Relaxed structures from a DFT study of the aqueous oxidation of the Si-C bond of Si(OH)2F-CH3 (a cluster model of a low-k organosilicate) by H2SO5; 3 further explicit waters, its parts already together, multistep oxidation

They can include metastable forms and fragments. Learned potentials proposed many of the starting structures.

The reactants' complex (1 C, 1 F, 13 H, 10 O, 1 S and 1 Si atoms, singlet), relaxed in B3LYP-D4 in a continuum of water:
27
pbc="F F F"
O -0.737 1.023 1.286
Si 0.519 2.059 1.307
O 1.817 1.241 0.689
F 0.891 2.385 2.85
C 0.117 3.619 0.442
O -2.257 0.805 -0.934
O -1.352 -0.042 -1.666
S -1.998 -1.564 -1.841
O -0.904 -2.175 -2.58
O -2.186 -2.084 -0.492
O -3.229 -1.41 -2.582
O 1.87 -1.403 0.564
O 1.751 -2.199 -1.826
O -0.491 -1.623 1.573
H -0.64 0.063 1.535
H 2.684 1.673 0.629
H -0.739 4.117 0.924
H 0.978 4.305 0.466
H -0.14 3.417 -0.609
H -1.759 0.914 -0.077
H 1.829 -1.737 -0.426
H -0.689 -2.142 2.368
H 1.936 -0.401 0.558
H 2.081 -3.107 -1.92
H 0.805 -2.23 -2.102
H 0.968 -1.602 0.994
H -1.128 -1.902 0.87

The products' complex (1 C, 1 F, 13 H, 10 O, 1 S and 1 Si atoms, singlet), relaxed in B3LYP-D4 in a continuum of water:
27
pbc="F F F"
O 1.38 0.774 1.506
Si 1.765 0.587 -0.049
O 1.57 -0.905 -0.656
F 3.333 0.896 -0.124
C 0.725 3.019 -0.746
O 0.948 1.619 -1.025
O -0.956 0.699 -2.632
S -1.906 -0.188 -1.718
O -1.067 -1.331 -1.278
O -2.304 0.639 -0.582
O -2.982 -0.58 -2.595
O 1.396 -2.902 1.343
O -1.236 0.239 1.941
O -1.047 -2.238 1.216
H 0.435 0.633 1.771
H 0.664 -1.155 -0.962
H 1.687 3.548 -0.683
H 0.134 3.427 -1.575
H 0.171 3.133 0.196
H -0.198 1.069 -2.089
H -1.154 -2.002 0.246
H 1.724 -2.344 0.605
H -0.062 -2.562 1.317
H -1.756 0.57 2.69
H -1.707 0.514 1.119
H 1.571 -3.819 1.079
H -1.129 -1.339 1.684

An intermediate (1 C, 1 F, 13 H, 10 O, 1 S and 1 Si atoms, singlet), relaxed in B3LYP-D4 in a continuum of water:
27
pbc="F F F"
O 0.049 -0.226 2.074
Si 0.395 -1.38 0.872
O -0.953 -2.2 0.203
F 0.483 -2.598 2.094
C 2.13 -1.71 0.263
O 0.246 -0.105 -0.391
O -1.027 0.615 -0.337
S -1.278 1.38 -1.755
O -1.38 0.334 -2.778
O -0.134 2.25 -1.986
O -2.522 2.057 -1.465
O -1.726 -2.146 -2.123
O 0.363 2.256 2.113
O 1.547 2.994 0.038
H 0.027 -0.579 2.976
H -1.201 -3.017 0.663
H 2.84 -1.529 1.087
H 2.431 -1.095 -0.596
H 2.22 -2.772 -0.017
H 0.853 2.588 1.237
H -2.673 -2.371 -2.154
H 1.67 3.956 0.01
H -1.633 -1.181 -2.421
H -0.516 2.674 2.141
H 0.223 1.216 2.065
H -1.395 -2.186 -1.086
H 0.963 2.774 -0.727

An intermediate (1 C, 1 F, 13 H, 10 O, 1 S and 1 Si atoms, singlet), relaxed in B3LYP-D4 in a continuum of water:
27
pbc="F F F"
O 2.142 0.573 -0.217
Si 1.541 -0.912 -0.687
O 0.949 -1.048 -2.368
F 3.025 -1.429 -1.316
C 1.309 -2.355 0.458
O -0.154 -0.361 -0.298
O -0.522 0.898 -0.929
S -1.868 0.672 -1.86
O -2.013 1.994 -2.418
O -2.931 0.243 -0.97
O -1.479 -0.368 -2.821
O -0.774 0.399 2.108
O 1.172 2.027 1.91
O -3.043 1.448 1.567
H 3.092 0.696 -0.367
H 1.537 -1.274 -3.109
H 0.43 -2.276 1.111
H 2.209 -2.462 1.086
H 1.216 -3.275 -0.142
H 1.816 1.994 2.635
H -0.003 -0.839 -2.658
H -1.689 0.854 1.978
H -0.035 1.119 2.155
H 1.599 1.555 1.152
H -0.575 -0.052 1.224
H -3.171 1.062 0.673
H -3.78 1.115 2.103
